First-principles data

| crystal | space group | functional | result |
|---|---|---|---|
| PuCe₂SrAs₄ | #10 | r²SCAN+rVV10 | occupation n_4s per As atom 1.5; band center ε_4s − E_F of occupied As states -9.89 eV; occupation n_4p per As atom 3.9; band center ε_4p − E_F of occupied As states -1.86 eV |
| CrTlRb₂F₆ | #225 | r²SCAN+U shifted to the HSE06 gap | n_∞ 1.59; ε_∞ 2.51; refractive index n (λ = 589 nm) 1.61; V-number 42; photon energy at which the direct absorption coefficient reaches 1 μm⁻¹ 6.09 eV; calculated absorption threshold measured from the band-gap energy 0.50 eV |
| NbV6Mo5 | Cmmm | r²SCAN | density of states at the Fermi energy 0.87 per eV per atom |
| NiP₂O₇ | #4 | r²SCAN+U | C11 196 GPa; C12 55.0 GPa; C13 58.0 GPa; C22 135 GPa; C23 72.0 GPa; C33 139 GPa |
| Pd3CuSb | P21/m | r²SCAN | occupation n_4d per Pd atom 9.4; band center ε_4d − E_F of occupied Pd states -3.04 eV; occupation n_3d per Cu atom 9.8; band center ε_3d − E_F of occupied Cu states -2.49 eV; occupation n_5s per Sb atom 1.6; band center ε_5s − E_F of occupied Sb states -10.28 eV |
| Ni₁₆La₇ | #121 | r²SCAN | bare conduction-electron plasma energy E_p 1.63 eV; ħω of the lowest plasmon 10.59 eV; percentage of solar radiation absorbed by an opaque slab 43 %; luminous transmittance of a 10 nm thick film 20 %; hyperbolic spectral bandwidth Δ(ħω) 0.00 eV; interband ε_2 averaged over 800–2500 nm 41 |
| Bi₂LuO₄Cl | #123 | r²SCAN | electron DOS effective mass 0.29 m0; electron effective density of states (Nc) at 300 K 3.9e+18 per cm³; gap to the next-higher conduction band 2.29 eV; effective mass of holes 1.0 m0; hole DOS mass m_dh 2.1 m0; effective valence band density of states (300 K) 7.8e+19 per cm³ |
| Pd13Sn2 | P-1 | r²SCAN | occupation n_4d per Pd atom 9.3; band center ε_4d − E_F of occupied Pd states -2.51 eV; occupation n_5s per Sn atom 1.3; band center ε_5s − E_F of occupied Sn states -8.27 eV; occupation n_5p per Sn atom 2.4; band center ε_5p − E_F of occupied Sn states -4.16 eV |
| AuAgPt₂ | #99 | r²SCAN | average Bader volume per Pt atom 16.4 Å3; average Bader volume per Ag atom 15.0 Å3; average Bader volume per Au atom 17.2 Å3 |
| Ga₂AuAgSe₄ | #82 | r²SCAN+rVV10 | conduction-band effective mass parallel to the ab plane 0.069 m0; m_e* along c 0.046 m0 |
| Al₄Pt₃RhCa₂ | #115 | r²SCAN | plasma energy 4.30 eV; square root of the mean-square Fermi velocity 6.05 ×10⁵ m/s; product of electrical resistivity ρ and carrier mean free path λ 17.2 ×10⁻¹⁶ Ω m²; minimum plasma frequency 3.85 eV; largest principal plasma frequency 4.50 eV; ρλ product along the best axis 15.1 ×10⁻¹⁶ Ω m² |
| MnIF | #14 | HSE | calculated E_g 4.3 eV |
| ZrCuRbTeSe₂ | #63 | HSE | calculated direct band gap 0.43 eV; calculated band-gap energy (incl. SOC) 0.34 eV; calculated lowest direct energy gap with spin–orbit effects 0.34 eV |
| Cr₂In₃NaCl₉ | #12 | r²SCAN+U+rVV10 | spontaneous magnetization 0.22 T |
| Zn₆NiZr₂ | #164 | r²SCAN | (ρλ)_max (worst transport axis) 20.8 ×10⁻¹⁶ Ω m² |
| Ir₂CaGeSi | #107 | r²SCAN | L* 72; CIE a* -4; colour coordinate b* 8; colour coordinate C* (CIELAB) 9 |